DFT results

| crystal | symmetry | case | functional | result |
|---|---|---|---|---|
| Cu3Pd3In2SnSb | #6 | ε_biax = +1.5% in the (001) plane, all other strains zero | BEEF-vdW | density of states within about 0.2 eV of the Fermi energy 0.301 states/eV per atom |
| TaRh | #123 | - | TM | density of states within about 0.2 eV of the Fermi energy 0.745 states/eV per atom; avg. Fermi velocity vF 6.286 10⁵ m/s |
| TiNiCo2 | #123 | - | PBEsol | density of states within about 0.2 eV of the Fermi energy 0.945 states/eV per atom; avg. Fermi velocity vF 2.384 10⁵ m/s; spin polarization around the Fermi energy -51.83 %; maximum local spin moment 0.874 μ_B; E_MAE (easy axis > 0) 0.026 meV per atom; magnetocrystalline anisotropy energy per unit volume (positive values favor an easy axis) 0.370 MJ/m³ |
| InGa3PBi3 | Pmm2 | - | PBEsol | density of states within about 0.2 eV of the Fermi energy 0.139 states/eV per atom |